DFT results

According to r2SCAN+rVV10, the reaction Hf(NMe2)4 → C8H23HfN4* + H* (by C-H scission; Hf(NMe2)4 = tetrakis(dimethylamido)hafnium) at a full inhibitor layer of phenol (bound by phenol → C6H5O* + ½ H2; 2.5 per nm²), less one molecule per cell, on bare Ru(0001) (1.57 nm² cell) (remark: an unconfirmed saddle) has a C–H distance between the reacting atoms in the transition state of 1.63 Å, a H–Ru distance between the reacting atoms in the transition state of 1.73 Å and a C–Ru distance between the reacting atoms in the transition state of 2.47 Å.
According to r2SCAN+rVV10, the reaction Ru(tmm)(CO)3 → C7H5O3Ru* + H* (by C-H scission; Ru(tmm)(CO)3 = tricarbonyl(trimethylenemethane)ruthenium) at a full inhibitor layer of (dimethylamino)trimethylsilane (bound by SiMe3(NMe2) → SiC5H14N* + ½ H2; 2.0 per nm²) on bare Rh(111) (0.99 nm² cell) (remark: r2SCAN+rVV10's magnetism here may be an artefact) has a C–H distance between the reacting atoms in the transition state of 1.61 Å, a H–Rh distance between the reacting atoms in the transition state of 1.65 Å and a C–Rh distance between the reacting atoms in the transition state of 2.00 Å.
At the r2SCAN+rVV10 level, the reaction Ru(EtCp)2 → C14H17Ru* + H* (by C-H scission, on the surface's metal atoms; Ru(EtCp)2 = bis(ethylcyclopentadienyl)ruthenium) at a full inhibitor layer of (dimethylamino)dimethyl(octyl)silane (bound by SiMe2(nOct)(NMe2) → SiC12H28N* + ½ H2; 1.1 per nm²), less one molecule per cell, on bare TiN(100) (1.78 nm² cell) (remark: its electronic state is in doubt) shows a C–H distance between the reacting atoms in the transition state of 1.73 Å, a H–Ti distance between the reacting atoms in the transition state of 1.81 Å and a C–Ti distance between the reacting atoms in the transition state of 2.19 Å.